When Mg on Ru's site in amorphous Ru50Zr50 (mean over sites) is calculated with RPBE on r²SCAN geometries (remark: the same calculation in r2SCAN missed its lab check; a learned potential made the glass; some hops end in hardly any well; some hops differ from the host atom's; sites were chosen for an easy hop of the host's atom), the activation energy of the vacancy hop relative to Ru's own (barrier difference less binding) is -0.23 eV.
When Nb on Ru's site in amorphous Ru72B28 (mean over sites) is calculated with PBEsol on r²SCAN geometries (remark: the same calculation in r2SCAN missed its lab check; a learned potential made the glass; some hops differ from the host atom's; only 2 sites gave a value; sites were chosen for an easy hop of the host's atom), the activation energy of the vacancy hop relative to Ru's own (barrier difference less binding) is -0.70 eV.